{"compound": "Al4NiZn3", "space_group": "P4/mmm", "method": "DFT-HSE06", "density of states within about 0.2 eV of the Fermi energy [states/eV per atom]": 0.305}